Ag2Bi (Fd-3m) was studied in r²SCAN, where its wavelength (dip in reflectance) equals 410 nm and its reflectance (dip in reflectance) equals 58 %.